Calculated properties

[PBEsol on r²SCAN geometries] m-ZrO2(010) with TiN(001) top and bottom electrodes and 5.5 additional O atoms per nm², interstitial Cl (2.3 Å into the monoclinic ZrO2(010) from the electrode's outer plane; nearest its centre are Cl at 0.0 Å, O at 2.4 Å and Ti at 2.5 Å) in a stack (remark: atoms' shifts narrowly missed their lab check; one small model of the interface): N 1s ΔBE due to the defect (initial state, single atom, r = 2.9 Å from the defect centre) = -0.19 eV, defect-induced ΔEB(O 1s) (initial state, one atom 3.0 Å from the defect center, 3rd highest of 3 distinct values there) = -0.08 eV, defect-induced O 1s BE shift without final-state effects (one atom 3.0 Å from the defect center, 2nd highest signed value of the 3 site types there) = 0.02 eV, defect-induced O 1s BE shift without final-state effects (one atom 3.0 Å from the defect center, maximum signed value of the 3 site types there) = 0.20 eV, N 1s ΔBE due to the defect (initial state, single atom, r = 3.1 Å from the defect centre) = -0.04 eV, Ti 2p ΔBE due to the defect (initial state, single atom, r = 3.2 Å from the defect centre) = 0.19 eV
[PBEsol on HSE06 geometries] Si3N4/Al0.25Ga0.75N (polar faces), N dangling bond (backed by two Si and one Al) with Se in place of the N (charge +2; 1.4 Å into the amorphous Si3N4 from the interface at the metal face (0001) of Al0.25Ga0.75N; nearest its centre are Se at 0.0 Å, Si at 2.3 Å and Si at 2.3 Å) in a stack (remark: atoms' shifts narrowly missed their lab check; one small model of the interface; includes a wider rearrangement of the stack; its carriers may lie in a trap of the stack's own; a bond of the stack has broken): defect-induced N 1s BE shift without final-state effects (one atom 3.4 Å from the defect center, higher signed value of the 2 site types there) = 3.26 eV